Simulation summary

HSE06 ΔSCF on r2SCAN+rVV10 geometries gives a surface Ti atom (bonded to 5 O, and to F of the adsorbate; 0.7 Å below the adsorbate-free surface's top heavy atom) beside intact adsorbed XeF2 on bare TiO₂ anatase (101) surface (adsorbate coverage of 0.86 per nm²) (remark: its lab check passed, but had no case like this; its calibration, in a metal, may not carry over; at best metastable, as a reacted form is lower; less sure for a transition metal in a compound) a BE(Ti 2p3/2) relative to E_vac of the surface prior to adsorption (single-line experimental calibration) of 463.73 eV.